Within HSE06 on r2SCAN geometries, a Zn atom (with a share of the trapped electrons; neighbours O at 1.96, 2.03 and 2.05 Å; nearest metal In at 2.67 Å; 1.94 Å from the defect) at an O vacancy holding one H (charge -1; as H on metal; the missing O was bonded to 1 In, 1 Ga and 1 Zn; nearest metals In at 1.8 Å, Zn at 1.9 Å, Ga at 2.1 Å, In at 2.7 Å and In at 3.5 Å) in glassy InGaZnO4 (remark: such values missed their lab check; a learned potential made the glass; it may ionize in a larger cell; metals trap two of the electrons, and in HSE06 such forms are almost never as stable as charge +1) is found to have a quadrupole coupling C_Q of ⁶⁷Zn of 31.6 MHz and a field-gradient asymmetry η of 0.17.